DFT results

Crystal; Symmetry; System; Method; Remark; Result
Ir2GaSb; P-6m2, No. 187; [11-20]–[1-100] shear strain: +4.5%; LDA; -; "DOS within ~0.2 eV of EF 0.406 states/eV per atom; mean Fermi velocity ⟨vF⟩ 7.166 10⁵ m/s"
CuAuO2; R-3m; at 8 GPa; PBEsol; doubtful: the run may have ended in a false, metastable or unconverged electronic or spin state; "DOS within ~0.2 eV of EF 0.840 states/eV per atom; mean Fermi velocity ⟨vF⟩ 2.879 10⁵ m/s; maximum site-projected spin moment 0.000 μB"